r²SCAN+rVV10 gives the (101) Ba2Zn2Be2Mn2As2Te5 surface (space group No. 119) (remark: may be polar) a specific surface energy of 0.8 J/m².